Crystal; Symmetry; Method; R(450 nm) [%]; R(550 nm) [%]; R(633 nm) [%]; R(650 nm) [%]
orthorhombic IrScY; Pnma; r2SCAN meta-GGA; 48; 43; 47; 48
tetragonal Mn₂YBaO₅; P4/mmm; r²SCAN+U; 13; 10; 7; 7